Computed values

Na6Pb3P4S16 (R3m)
functional: r2SCAN
E_form: -0.84 eV per atom

Ca4Ga5Sc (P4/mmm, No. 123)
functional: r2SCAN
width of the hyperbolic frequency range: 0.00 eV
average interband dielectric loss factor ε″ over the 800–2500 nm band: 32

Al10Ba3GeO20 (C2/m, No. 12)
functional: r2SCAN
energy offset between the first and second valence bands: 0.04 eV

MnO6TeY (C2/c, No. 15)
functional: r²SCAN+U
effective hole mass along a direction 3° from the a axis: 5.7 m_e

CuHfNaSSe2 (Cmcm, No. 63)
functional: r²SCAN shifted to the HSE06 gap
refractive index n (λ → ∞): 2.84
high-frequency dielectric constant ε∞: 8.08
n(589 nm): 3.15
static electronic birefringence: 0.414
birefringence Δn at 589 nm: 0.380
lowest photon energy with direct absorption coefficient α_dir ≥ 1 μm⁻¹: 1.37 eV

AlGa4Zn (C2/c, No. 15)
functional: r2SCAN
modulus of the aluminum nuclear quadrupole coupling e²Qq/h: 3.63 MHz
highest Al NQR frequency: 1.04 MHz

CrLi2N3Sr (Pbca, No. 61)
functional: r2SCAN
Cr 3d orbital occupancy per atom: 4.4
occupied Cr 3d band center relative to the valence band maximum: -3.72 eV
N 2p orbital occupancy per atom: 4.3
occupied N 2p band center relative to the valence band maximum: -3.24 eV

Ho3Rh9Si2Sn3 (P-62m, No. 189)
functional: r2SCAN
bare plasma frequency ωpl: 2.41 eV
RMS Fermi velocity: 4.51 ×10⁵ m/s
λ × ρ0: 42.1 ×10⁻¹⁶ Ω m²
minimum plasma energy ħω_p: 1.34 eV
maximum Drude plasma frequency: 3.71 eV
best-axis ρλ: 18.7 ×10⁻¹⁶ Ω m²

KAg2YF6 (R3)
functional: r2SCAN
in-plane (ab) hole effective mass: 13 m_e
hole eff. mass (c direction): 8.8 m_e

VRhPtZn (P4mm)
functional: r²SCAN+SOC
magnetic anisotropy constant K: 1.35 MJ/m³
MAE: 0.47 meV per magnetic atom

Cs3F6La (C2/m, No. 12)
functional: r2SCAN
effective mass of holes at 3° to the bc-plane normal: 2.1 m_e
mh* (3° from c): 8.1 m_e
hole effective mass along [010]: 8.7 m_e

Ru4TaTi3 (Pmmm, No. 47)
functional: r2SCAN
N(EF) with SOC: 0.29 per eV per atom
E_coh (SOC): 6.47 eV per atom